DFT results

Crystal	Symmetry	Case	Theory	Remark	Theoretical band gap [eV]	experiment
ZnTe (zinc telluride)	C222, #21	-	HSE06 hybrid DFT	-	1.31	ZnTe (F-43m): band gap 2.3 eV (bulk)
corundum-type Ti2O3	R-3c	-	PBEsol+SOC	-	0.00	band gap 0.2 eV (corundum, 298 K)
RuIrCuAl intermetallic	P4mm, #99	(110) surface plane, film thickness 10.1 Å	HSE06 hybrid DFT	-	0.00	-
ZrInAl2	I-4m2	(100) surface, 8.0 Å film	HSE06 hybrid DFT	-	0.00	-
MgH<sub>2</sub>OCl<sub>2</sub>(100) slab	Pnma, #62	film thickness 13.2 Å	N12-SX	-	6.24	-
PtAl<sub>4</sub>Ge (platinum aluminum germanide)	P4/mmm, #123	-	BLYP	-	0.00	-
Ca<sub>2</sub>HgBr<sub>6</sub> (calcium mercury bromide)	C2/m, #12	atomically thin sheet, 3 ML	HSE06+D3(BJ)	-	3.18	-
ordered Mg<sub>0.5</sub>Hg<sub>0.25</sub>Zn<sub>0.25</sub>Se	I-4, #82	-	HSE12s	-	2.36	-
NpPt intermetallic	Cmcm, #63	-	PBEsol+SOC	-	0.00	-
Nb4SeS	Imma	-	rVV10	-	0.00	-
Pd<sub>3</sub>Ni intermetallic	-	slab cut parallel to the (0001) plane, thickness ≈ 9 Å	SOGGA	-	0.00	-
Zr<sub>3</sub>VO (zirconium vanadium oxide)	Cmcm, #63	-	DFT (PBEsol)	-	0.00	-
KNa2P	-	(110) film, about 8 Å thick (on the ordered crystal's own axes), with In for the outermost Na	DFT-LDA	-	0.00	-
LaRu2Si2N	I4/mmm	-	HSE06 hybrid DFT	-	0.00	-
LiNbIrAl	F-43m	-	HSE06 hybrid DFT	-	0.64	-
Ca<sub>2</sub>Pd<sub>6</sub>As<sub>3</sub> (calcium palladium arsenide)	P-62m, #189	(10-10) surface plane, film thickness 12.6 Å	HSEsol	-	0.00	-
LaRhPF(100) slab	P4/nmm, #129	film thickness 7.8 Å	r2SCAN meta-GGA	-	0.00	-
ordered Zr<sub>0.5</sub>Ti<sub>0.5</sub>SeTe	Pm, #6	atomically thin sheet, 2 ML	r2SCAN meta-GGA	-	0.00	-
Nb<sub>4</sub>InC<sub>2</sub>P	P-6m2, #187	-	HSE06 hybrid DFT	-	0.00	-
Mn<sub>3</sub>Pd<sub>7</sub> intermetallic	C2/m, #12	-	HSE06 hybrid DFT	not the ground state	0.00	-
Cr<sub>2</sub>NbMoN<sub>4</sub> (chromium niobium molybdenum nitride)	P3m1, #156	(11-20) surface plane, film thickness 4.2 Å	HSE06 hybrid DFT	-	0.00	-
CsKMg2As2	P4mm	-	HSE06 hybrid DFT	-	1.68	-
Cs<sub>2</sub>Zn<sub>2</sub>STe<sub>2</sub>(110) slab	C2/m, #12	film thickness 8.2 Å	HSE06 hybrid DFT	-	3.00	-
Nb3Ru4Al	P4/mmm	(110) surface, 10.8 Å film	BEEF-vdW	-	0.00	-